{"formula": "HfFeNiSi2", "sg": "I-4m2", "case": "-0.8% uniaxial strain along [001]", "xc": "r²SCAN", "electronic DOS in a window of about ±0.2 eV centered on the Fermi energy [states/eV per atom]": 0.492, "energy relative to the unstrained structure [meV/atom]": 0.813, "tension-positive uniaxial stress [GPa]": -2.246}